| Formula | Symmetry | Functional | Result |
|---|---|---|---|
| LaCu2Zn5 | Immm, orthorhombic | DFT (r2SCAN) | Zn 3d electron count per atom (filled states) 10; normalized first moment of the occupied Zn 3d projected density of states about E_F -7.35 eV |
| C4H6FKN2O6S | P-1, triclinic | r2SCAN+rVV10 | K 3p electron count per atom (filled states) 6.0; centre of gravity of the occupied K 3p states with respect to the top of the valence band -10.67 eV; C 2p electron count per atom (filled states) 2.2; centre of gravity of the occupied C 2p states with respect to the top of the valence band -5.87 eV; O 2p electron count per atom (filled states) 4.8; centre of gravity of the occupied O 2p states with respect to the top of the valence band -2.69 eV |
| CaMnFeAs2 | I-4m2, tetragonal | DFT (r2SCAN) | As 4p electron count per atom (filled states) 4.4; normalized first moment of the occupied As 4p projected density of states about E_F -3.33 eV |
| Y6Bi5Sb | C2/m | r2SCAN+rVV10 | Y 4d electron count per atom (filled states) 1.9; Bi 6s electron count per atom (filled states) 1.6; normalized first moment of the occupied Bi 6s projected density of states about E_F -10.83 eV; Bi 6p electron count per atom (filled states) 3.9; normalized first moment of the occupied Bi 6p projected density of states about E_F -2.29 eV; Sb 5s electron count per atom (filled states) 1.5 |
| ScTiW2C3 | Cm, monoclinic | DFT (r2SCAN) | C 2p electron count per atom (filled states) 3.3; normalized first moment of the occupied C 2p projected density of states about E_F -4.38 eV |
| Pb(PF6)F | P-1, triclinic | r2SCAN+rVV10 | F 2p electron count per atom (filled states) 5.5; centre of gravity of the occupied F 2p states with respect to the top of the valence band -3.03 eV |
| Mn8Ge2B3 | Pmmn, orthorhombic | DFT (r2SCAN) | B 2p electron count per atom (filled states) 2.8; normalized first moment of the occupied B 2p projected density of states about E_F -4.46 eV |
| TiRh4Ga3 | P4/mmm, tetragonal | DFT (r2SCAN) | Ti 3d electron count per atom (filled states) 2.7; normalized first moment of the occupied Ti 3d projected density of states about E_F -3.26 eV; Rh 4d electron count per atom (filled states) 8.4; normalized first moment of the occupied Rh 4d projected density of states about E_F -3.38 eV; Ga 4s electron count per atom (filled states) 1.0; normalized first moment of the occupied Ga 4s projected density of states about E_F -8.21 eV |
| ErW(CN)8·4H2O | P4/nmm, tetragonal | r2SCAN+rVV10 | Er 5d electron count per atom (filled states) 1.2; centre of gravity of the occupied Er 5d states with respect to the top of the valence band -4.15 eV; W 5d electron count per atom (filled states) 4.4; centre of gravity of the occupied W 5d states with respect to the top of the valence band -4.50 eV; C 2p electron count per atom (filled states) 2.5; centre of gravity of the occupied C 2p states with respect to the top of the valence band -3.54 eV |
| Cr3(PO4)4 | Cccm, orthorhombic | r2SCAN+U+rVV10 | Cr 3d electron count per atom (filled states) 4.0; normalized first moment of the occupied Cr 3d projected density of states about E_F -3.15 eV; P 3p electron count per atom (filled states) 1.0; normalized first moment of the occupied P 3p projected density of states about E_F -5.65 eV; O 2p electron count per atom (filled states) 4.9; normalized first moment of the occupied O 2p projected density of states about E_F -3.63 eV |
| KAgZrTe3 | P21/m, monoclinic | r2SCAN+rVV10 | Te 5s electron count per atom (filled states) 1.8; centre of gravity of the occupied Te 5s states with respect to the top of the valence band -11.12 eV; Te 5p electron count per atom (filled states) 4.7; centre of gravity of the occupied Te 5p states with respect to the top of the valence band -2.56 eV |
| Hf2InB | R-3m, rhombohedral | DFT (r2SCAN) | B 2p electron count per atom (filled states) 2.6; normalized first moment of the occupied B 2p projected density of states about E_F -1.90 eV |
| Au6Sn2Sb | C2/m | DFT (r2SCAN) | Sb 5s electron count per atom (filled states) 1.9; normalized first moment of the occupied Sb 5s projected density of states about E_F -9.48 eV; Sb 5p electron count per atom (filled states) 3.4; normalized first moment of the occupied Sb 5p projected density of states about E_F -4.22 eV |
| Mg2In3Bi2 | C2/m, monoclinic | r2SCAN+rVV10 | In 5s electron count per atom (filled states) 1.5; normalized first moment of the occupied In 5s projected density of states about E_F -4.88 eV; In 5p electron count per atom (filled states) 1.9; Bi 6s electron count per atom (filled states) 1.8; normalized first moment of the occupied Bi 6s projected density of states about E_F -10.89 eV; Bi 6p electron count per atom (filled states) 3.6 |
| ScZrIn2 | P4/mmm | DFT (r2SCAN) | In 5p electron count per atom (filled states) 2.4; normalized first moment of the occupied In 5p projected density of states about E_F -2.66 eV |
| V4Mo3Fe | P4/mmm, tetragonal | DFT (r2SCAN) | V 3d electron count per atom (filled states) 3.9; normalized first moment of the occupied V 3d projected density of states about E_F -1.83 eV; Mo 4d electron count per atom (filled states) 5.4; normalized first moment of the occupied Mo 4d projected density of states about E_F -2.28 eV; Fe 3d electron count per atom (filled states) 6.7; normalized first moment of the occupied Fe 3d projected density of states about E_F -2.82 eV |
| YAu6Ga2 | C2/m | DFT (r2SCAN) | Ga 4p electron count per atom (filled states) 2.4; normalized first moment of the occupied Ga 4p projected density of states about E_F -4.15 eV |
| Cm2CF2 | P-3m1, trigonal | DFT (r2SCAN) | F 2p electron count per atom (filled states) 5.5; centre of gravity of the occupied F 2p states with respect to the top of the valence band -6.55 eV |
| alpha-Cu3(AsO4)2 | P21/c, monoclinic | r2SCAN+U | Cu 3d electron count per atom (filled states) 9.2; centre of gravity of the occupied Cu 3d states with respect to the top of the valence band -3.16 eV; As 4s electron count per atom (filled states) 0.5; centre of gravity of the occupied As 4s states with respect to the top of the valence band -8.93 eV; As 4p electron count per atom (filled states) 1.2; centre of gravity of the occupied As 4p states with respect to the top of the valence band -5.07 eV |
| CaY2Pt3 | P4/mmm, tetragonal | DFT (r2SCAN) | Y 4d electron count per atom (filled states) 2.1; normalized first moment of the occupied Y 4d projected density of states about E_F -3.17 eV; Pt 5d electron count per atom (filled states) 9.2; normalized first moment of the occupied Pt 5d projected density of states about E_F -3.30 eV |
| Na2La(CO3)(PO4) | P21/m, monoclinic | DFT (r2SCAN) | P 3p electron count per atom (filled states) 1.0; centre of gravity of the occupied P 3p states with respect to the top of the valence band -5.41 eV; O 2p electron count per atom (filled states) 4.9; centre of gravity of the occupied O 2p states with respect to the top of the valence band -2.95 eV |
| LaRhO3 | Imma, orthorhombic | DFT (r2SCAN) | La 5d electron count per atom (filled states) 1.1; centre of gravity of the occupied La 5d states with respect to the top of the valence band -4.39 eV; La 4f electron count per atom (filled states) 0.2; centre of gravity of the occupied La 4f states with respect to the top of the valence band -3.24 eV; Rh 4d electron count per atom (filled states) 7.3; centre of gravity of the occupied Rh 4d states with respect to the top of the valence band -2.84 eV |
| C8H11N5O4 | P-1, triclinic | r2SCAN+rVV10 | N 2p electron count per atom (filled states) 3.9; centre of gravity of the occupied N 2p states with respect to the top of the valence band -4.25 eV |
| HfCo3B | Pm-3m | DFT (r2SCAN) | Hf 5d electron count per atom (filled states) 3.0; normalized first moment of the occupied Hf 5d projected density of states about E_F -3.12 eV; Co 3d electron count per atom (filled states) 7.9; normalized first moment of the occupied Co 3d projected density of states about E_F -2.31 eV; B 2p electron count per atom (filled states) 2.8; normalized first moment of the occupied B 2p projected density of states about E_F -4.85 eV |
| LaY2Sc2 | P4/mbm | DFT (r2SCAN) | Sc 3d electron count per atom (filled states) 1.6; normalized first moment of the occupied Sc 3d projected density of states about E_F -0.80 eV |
| Ba3Rh2IrO9 | R-3m | DFT (r2SCAN) | Ba 5p electron count per atom (filled states) 5.9; normalized first moment of the occupied Ba 5p projected density of states about E_F -11.90 eV; Rh 4d electron count per atom (filled states) 7.0; normalized first moment of the occupied Rh 4d projected density of states about E_F -3.85 eV; Ir 5d electron count per atom (filled states) 6.6; normalized first moment of the occupied Ir 5d projected density of states about E_F -4.39 eV |
| Pt2AlSi | P21/m, monoclinic | DFT (r2SCAN) | Pt 5d electron count per atom (filled states) 9.0; normalized first moment of the occupied Pt 5d projected density of states about E_F -4.51 eV; Al 3p electron count per atom (filled states) 2.0; normalized first moment of the occupied Al 3p projected density of states about E_F -4.15 eV; Si 3p electron count per atom (filled states) 2.6; normalized first moment of the occupied Si 3p projected density of states about E_F -4.89 eV |
| CsTi3O(PO4)(P2O7)2 | Cm, monoclinic | DFT (r2SCAN) | Cs 5p electron count per atom (filled states) 6.0; centre of gravity of the occupied Cs 5p states with respect to the top of the valence band -5.78 eV; Ti 3d electron count per atom (filled states) 1.9; centre of gravity of the occupied Ti 3d states with respect to the top of the valence band -3.61 eV; P 3p electron count per atom (filled states) 1.1; centre of gravity of the occupied P 3p states with respect to the top of the valence band -5.23 eV |
| CdMn2SnCl8 | P2/m, monoclinic | r2SCAN+U+rVV10 | Sn 5p electron count per atom (filled states) 1.3; Cl 3p electron count per atom (filled states) 5.6; centre of gravity of the occupied Cl 3p states with respect to the top of the valence band -3.05 eV |
| La5B4N9 | Pbcm, orthorhombic | DFT (r2SCAN) | N 2p electron count per atom (filled states) 4.0; centre of gravity of the occupied N 2p states with respect to the top of the valence band -2.72 eV |
| SnS2 | R-3m, rhombohedral | r2SCAN+rVV10 | Sn 5s electron count per atom (filled states) 1.2; centre of gravity of the occupied Sn 5s states with respect to the top of the valence band -7.51 eV; Sn 5p electron count per atom (filled states) 2.0; S 3p electron count per atom (filled states) 4.5; centre of gravity of the occupied S 3p states with respect to the top of the valence band -1.92 eV |
| CaBiInBr6 | P-31c, trigonal | r2SCAN+rVV10 | Bi 6s electron count per atom (filled states) 2.0; centre of gravity of the occupied Bi 6s states with respect to the top of the valence band -10.27 eV; Bi 6p electron count per atom (filled states) 2.0; In 5s electron count per atom (filled states) 1.9; centre of gravity of the occupied In 5s states with respect to the top of the valence band -2.23 eV; In 5p electron count per atom (filled states) 0.8 |